Simulation summary

We ran PET-OMAD-S (machine-learned potential) on the (010) surface of β-PtI2 in P21/c (12.8 Å film) and found that its surface energy is 0.42 J/m².
When the (001) surface plane of α-Si2W (3.9 Å thick film) is calculated with DFT (PBEsol), the surface energy is 2.70 J/m².
When the (001) surface plane of B1 PbS (8.9 Å thick film) is calculated with r2SCAN meta-GGA (remark: doubtful: it includes the strain energy of another functional's geometry), the surface energy is 0.31 J/m².
We ran r2SCAN meta-GGA on the (010) surface plane of Co2Fe3 in Fmmm (7.9 Å thick film) (remark: doubtful: it includes the strain energy of another functional's geometry) and found that its surface energy is 2.48 J/m².
When the (010) surface plane of CSi in Cm (7.0 Å thick film) is calculated with MACE-MPA-0 (machine-learned potential), the surface energy is 1.18 J/m². Measurements on CSi (phase not stated) find a mean surface energy of 2.8 J/m² (ceramic).
We ran r2SCAN+rVV10 on the (110) surface of MnCo2Ni in Pmm2 (4.1 Å film) (remark: doubtful: it includes the strain energy of another functional's geometry) and found that its surface energy is 2.33 J/m².
When the (010) surface plane of HfPtSi in Pnma (3.9 Å thick film) is calculated with DFT (PBE), the surface energy is 1.99 J/m².
When the (001) surface of NiSeS in P21/c (11.4 Å film) is calculated with PET-OMat-S (machine-learned potential), the surface energy is 0.21 J/m².
We ran DFT (PBEsol) on the (110) surface plane of AlCo2Cu2 in Imm2 (6.2 Å thick film) and found that its surface energy is 1.79 J/m².
When the (11-20) surface plane of CoPd in P-6m2 (5.3 Å thick film) is calculated with PET-OMat-S (machine-learned potential), the surface energy is 1.70 J/m².
We ran Stillinger-Weber (force field) on the (010) surface plane of Cd2SSe in Pmc2_1 (14.6 Å thick film) and found that its surface energy is 0.70 J/m².
We ran optB86b-vdW on the (001) surface of TiSe in Pnma (12.5 Å film) (remark: doubtful: it includes the strain energy of another functional's geometry) and found that its surface energy is 1.40 J/m².
When the (11-20) surface plane of CdMgO3Zn in P3m1 (7.8 Å thick film) is calculated with DFT (PBE), the surface energy is 1.17 J/m².
When the (010) surface of V2TaMoC4 in C2/m (6.0 Å film) is calculated with DFT (PBEsol), the surface energy is 3.24 J/m².
When the (11-20) surface plane of L11 CuNi (7.4 Å thick film) is calculated with PET-OMat-S (machine-learned potential), the surface energy is 2.15 J/m².
We ran DFT (PBEsol) on the (11-20) surface plane of hcp Y in P6_3/mmc (9.0 Å thick film) and found that its surface energy is 1.12 J/m².
We ran PET-OMat-S (machine-learned potential) on the (010) surface of TaWMoP3 in Amm2 (4.9 Å film) and found that its surface energy is 2.10 J/m².
When the (110) surface of Mn3Si in Fm-3m (7.9 Å film) is calculated with r2SCAN meta-GGA (remark: doubtful: it includes the strain energy of another functional's geometry), the surface energy is 2.43 J/m².
We ran EAM (force field) on the (010) surface of CoAgCu in P21/m (4.0 Å film) and found that its surface energy is 1.51 J/m².
We ran MACE-MPA-0 (machine-learned potential) on the (110) surface of NaNO2 in Imm2 (6.1 Å film) and found that its surface energy is 0.18 J/m².
We ran optB86b-vdW on the (001) surface plane of Mo2Si6W in C222 (19.7 Å thick film) (remark: doubtful: it includes the strain energy of another functional's geometry) and found that its surface energy is 2.27 J/m².
When the (0001) surface plane of O3Y2 in R-3c (10.0 Å thick film) is calculated with DFT (PBE), the surface energy is 1.36 J/m². When O3Y2 (cubic, Ia-3) is measured, the mean surface energy is 1.66 J/m² (surface enthalpy).
We ran PBE+D3(BJ) on the (100) surface plane of CGe4Si2Sn3 in Imm2 (6.0 Å thick film) (remark: doubtful: it includes the strain energy of another functional's geometry) and found that its surface energy is 0.93 J/m².
We ran BLYP on the (100) surface plane of Co2NiSi6 in Immm (5.7 Å thick film) (remark: doubtful: it includes the strain energy of another functional's geometry) and found that its surface energy is 1.08 J/m².
We ran EAM (force field) on the (010) surface of W2Mo3 in Fmmm (8.9 Å film) and found that its surface energy is 2.32 J/m².
We ran DFT (PBEsol) on the (11-20) surface plane of AsBiMn2 in P-6m2 (7.6 Å thick film) and found that its surface energy is 0.98 J/m².
We ran MACE-MPA-0 (machine-learned potential) on the (010) surface plane of O4SiZn2 in Pbam (9.4 Å thick film) and found that its surface energy is 0.82 J/m².
When the (11-20) surface of TiNbAlC in P-3m1 (7.7 Å film) is calculated with r2SCAN meta-GGA (remark: doubtful: it includes the strain energy of another functional's geometry), the surface energy is 2.66 J/m².
When the (100) surface plane of GeNi2Si in Pmn2_1 (6.8 Å thick film) is calculated with SevenNet-l3i5 (machine-learned potential), the surface energy is 1.43 J/m².
When the (100) surface plane of Cd2HgTe3 in I-4m2 (7.1 Å thick film) is calculated with PET-OMAD-S+D3(BJ) (machine-learned potential), the surface energy is 0.46 J/m².
We ran DFT-LDA on the (001) surface of Pt2Mo-type VNi2 in Immm (11.4 Å film) and found that its surface energy is 3.68 J/m².
We ran PBE+D3(BJ) on the (11-20) surface plane of AsIn2Sb in R3m (8.9 Å thick film) (remark: doubtful: it includes the strain energy of another functional's geometry) and found that its surface energy is 0.53 J/m².